DFT results

Q: What does r2SCAN meta-GGA give for SrBi$_{2}$HfO$_{6}$ (R3) (pressurized to 4 GPa) (remark: doubtful: two programs disagree under PBEsol)?
A: The c is 14.57 Å.

Task: estimate the r2SCAN meta-GGA result for Ba$_{2}$SrNb$_{2}$O$_{8}$ (R$\bar{3}$m).
Answer: minimum optical phonon frequency ω$_{min}$ at the Γ point (imaginary modes negative) -57.77 cm^-1, direction-averaged optical dielectric constant 3.521, directionally averaged long-wavelength refractive index 1.876 and n$_{e}$ − n$_{o}$ 0.046

Task: estimate the CHGNet 0.3.0 (machine-learned potential) result for Mg2EuAs2 (P-3m1) (-0.5% biaxial strain in the (0001) plane).
Answer: minimum optical phonon frequency ω$_{min}$ at the Γ point (imaginary modes negative) 71.44 cm^-1

Task: estimate the r2SCAN meta-GGA result for InGa$_{2}$P$_{3}$ (Cmc2$_{1}$).
Answer: longest P bond length in the first coordination shell 2.554 Å